DFT results

crystal  case  theory  remark  result
titanium interfacial diffusion at the coincidence-lattice interface of Cu(111) against N-terminated WC-type TaN(0001)  coincidence-site match of 4:3 surface cells, θ = 30°, TaN strain -0.6%, -0.6%  r2SCAN  this method missed its lab check; an idealized interface  substitutional titanium energy relative to the most stable titanium state there 0.00 eV; energy of the Ti_Cu–V_Cu pair relative to the most stable Ti state there 0.11 eV
migration of Ti atoms through the bulk iridium lattice  -  PBEsol  the same calculation in r2SCAN missed its lab check  substitutional titanium energy relative to the most stable titanium state there 0.00 eV; energy of the Ti_Ir–V_Ir pair relative to the most stable Ti state there 1.83 eV